PBEsol predicts that the (110) surface of CoCu3 [Pmmm] (8.1 Å film) has an average DOS within approximately ±0.2 eV of the Fermi level of 0.970 states/eV per atom, a spin polarization around the Fermi energy of -61.89 % and a largest single-site spin moment (m<sub>max</sub>) of 1.614 μB. PBE gives the (001) facet of fcc In (t<sub>film</sub> = 12.0 Å) (remark: doubtful) an average DOS within approximately ±0.2 eV of the Fermi level of 0.482 states/eV per atom. PBE predicts that the (11-20) facet of TiCrC<sub>2</sub> [R-3m] (t<sub>film</sub> = 4.4 Å) (remark: doubtful) has an average DOS within approximately ±0.2 eV of the Fermi level of 0.575 states/eV per atom. LDA gives the (110) facet of TaNbC<sub>2</sub> [P4/mmm] (t<sub>film</sub> = 6.7 Å) (remark: doubtful) an average DOS within approximately ±0.2 eV of the Fermi level of 0.421 states/eV per atom.